Computed values

r2SCAN meta-GGA predicts that Sb(Sn) (site 4 of 5) in trigonal Sn5Ge3Si4 (P3m1) (6.67% Sb-doped) has a computed gap between filled and empty levels of 0.000 eV.
DFT (PBEsol) predicts that trigonal ordered In0.25Ga0.75Sb (P3m1) has a computed gap between filled and empty levels of 0.000 eV.
DD-r²SCANH predicts that Se(Sc) in wolframite-type ScTaO4 (P2/c) (site fraction 1/4) has a computed gap between filled and empty levels of 2.817 eV and a net spin moment of the cell of 1 μB.
HSE06 hybrid DFT gives monoclinic ordered Sn0.375Ge0.375Si0.25 (Pm) a computed gap between filled and empty levels of 0.121 eV.
HSE06 hybrid DFT gives Ba(K) in rhombohedral KInH (R-3m) (site fraction 1/8) a computed gap between filled and empty levels of 0.000 eV.
DFT (PBEsol) predicts that V(Ge)^{0} (site 9 of 9) in trigonal ordered Sn0.4375Ge0.5625 (P3m1) (48-site supercell) has a computed gap between filled and empty levels of 0.000 eV.
HSE06 hybrid DFT predicts that Se substituting for P (site 2 of 2) in In8N3P2As3 (Pm) (1 in 4) has a computed gap between filled and empty levels of 0.000 eV.
HISS predicts that H(i)^{0} in trigonal Ga6PAs2Sb3 (P3m1) (36-site supercell) has a computed gap between filled and empty levels of 0.000 eV.
rev-vdW-DF2 gives Pb(Cu) in tetragonal Cu2ZnSnS4 (I-42m) (site fraction 1/10) a computed gap between filled and empty levels of 0.000 eV.
DFT (PBEsol) gives Pb(S)^{0} in monoclinic Pb7S2Se2Te3 (C2/m) (42-site supercell) a computed gap between filled and empty levels of 0.000 eV.
HSE06 hybrid DFT gives monoclinic ordered InAs0.2Sb0.8 (Cm) a computed gap between filled and empty levels of 0.159 eV.
MS-PBEl predicts that Si(P) in orthorhombic In4NPAs2 (Pmm2) (site fraction 1/4) has a computed gap between filled and empty levels of 0.000 eV.
DFT (PBEsol) predicts that Au(V) in orthorhombic MgVO3 (Cmcm) (16.7% Au-doped) has a computed gap between filled and empty levels of 0.053 eV.
WC gives Pb(Fe) in orthorhombic FeAsO4 (Pmn21) (site fraction 1/4) (remark: not the ground state) a computed gap between filled and empty levels of 0.000 eV.
r2SCAN meta-GGA predicts that Pt(Sb) in chalcostibite CuSbS2 (site fraction 1/8) has a computed gap between filled and empty levels of 0.000 eV.
DFT-LDA predicts that a neutral Se vacancy (site 3 of 3) in Ge2SSe (P3m1) (48-atom cell) has a computed gap between filled and empty levels of 0.134 eV.
HSE12s predicts that V(As)^{0} (site 6 of 6) in orthorhombic In2Ga5As6Sb (Imm2) (28-site supercell) has a computed gap between filled and empty levels of 0.000 eV.
r2SCAN meta-GGA predicts that Sn(Se) in rhombohedral Ag3NO3Se (R3c) (site fraction 1/4) has a computed gap between filled and empty levels of 0.000 eV.
DFT (PBEsol) gives In(Sn) in cubic CuSnBi (F-43m) (site fraction 1/8) a computed gap between filled and empty levels of 0.000 eV.
HSE06 hybrid DFT gives a neutral As-on-Sb antisite (site 1 of 2) in In2Ga2AsSb3 (Amm2) (32-atom cell) a computed gap between filled and empty levels of 0.000 eV.
DFT (PBEsol) gives a neutral As vacancy in CdSnAs2 (P-4m2) (32-atom cell) a computed gap between filled and empty levels of 0.000 eV.
HISS gives Ge(I) (site 2 of 2) in a sheet of LiInI4O12 (site fraction 1/8) a computed gap between filled and empty levels of 2.492 eV, a net spin moment of the cell of 1 μB and a largest spin moment on one atom of 0.441 μB.
DFT (PBEsol) gives C(i)^{0} in tetragonal ScAsSe (I4/mmm) (30-site supercell) a computed gap between filled and empty levels of 0.000 eV.
DFT (PBEsol) gives N(O) (5-fold site) in monoclinic Sr2NiPoO6 (C2/m) (site fraction 1/18) (remark: doubtful: the moment doesn't fit the electron count, so bands are partly filled on this k-mesh) a computed gap between filled and empty levels of 0.000 eV.
DD-r²SCANH predicts that Ni(Ge) in α-PbO2-type GeO2 (Pbcn) (site fraction 1/8) has a computed gap between filled and empty levels of 3.415 eV.
HSE12s predicts that a neutral Ca-on-Ru antisite in CaLa2RuO6 (P21/c) (40-atom cell) has a computed gap between filled and empty levels of 0.000 eV, a net spin moment of the cell of 8 μB and a largest spin moment on one atom of 1.964 μB.
HSE06 hybrid DFT predicts that In(As)^{0} (site 3 of 3) in monoclinic InGa5As3Sb3 (Pm) (24-site supercell) has a computed gap between filled and empty levels of 0.000 eV.
B3LYP gives Cr(Cu) (site 1 of 2) in triclinic CuPtF6 (P-1) (site fraction 1/6) (remark: doubtful: the k-mesh, or the interpolation on it, may be too coarse) a computed gap between filled and empty levels of 0.332 eV.
BLYP predicts that Mn(Ru) in triclinic Ba2LaRuO6 (P-1) (site fraction 1/4) (remark: not the ground state) has a computed gap between filled and empty levels of 0.000 eV.
DFT (PBEsol) gives monoclinic SnGeSTe (Pm) a computed gap between filled and empty levels of 0.000 eV.
DFT-LDA gives In(Pb) in trigonal LiGaPb2O6 (P-31m) (site fraction 1/6) a computed gap between filled and empty levels of 0.000 eV.
DFT (PBEsol) predicts that Sb(S) (site 4 of 4) in monoclinic Hg2ZnS2Se (Cm) (site fraction 1/12) has a computed gap between filled and empty levels of 0.000 eV.